DFT results

With DD-PBE0 on HSE06 geometries, we obtain for C on O's site next to F on O's site in HfO2 in Pca21 (charge 0, spin 1/2, on the O site with 3 Hf at a mean 2.10 Å and the O site with 4 Hf at a mean 2.18 Å, about C1 symmetry, nucleus: Hf with 6 O at 2.07 to 2.30 Å and 1 C at 2.23 Å, 2.23 Å from the atom with the most spin) (remark: this charge is never the stable one; the electron may be partly the host's own; the isotropic part lacks core polarization) an isotropic ¹⁷⁷Hf hyperfine coupling a of 87.5 MHz and an axial ¹⁷⁷Hf hyperfine coupling b (A∥ = a + 2b) of 13.1 MHz.